Q: What does DFT-PBEsol give for CsMoH3 (Pm-3m) (remark: doubtful)?
A: The DOS within ~0.2 eV of E_F is 0.380 states/eV per atom and the spin polarization near E_F is -26.78 %.

Q: What does DFT-PBEsol give for PtPdTe₂Se₂ (P2/m)?
A: The DOS within ~0.2 eV of E_F is 0.415 states/eV per atom.